Simulation summary

Ca:HfO2 in the antipolar Pbca phase, 6.25 cation% Ca, with compensating V_O on 3.12% of O sites, clamped to the polar phase's (001) plane at -2% biaxial strain, in its own lowest orientation, one quasi-random Hf30Ca2O62 cell
functional: r2SCAN+rVV10
effective coordination number of Ca: 5.8
mean bond length around Ca: 2.309 Å
effective coordination number of Hf: 6.6
mean bond length around Hf: 2.125 Å
effective coordination number of O: 3.4
mean bond length around O: 2.129 Å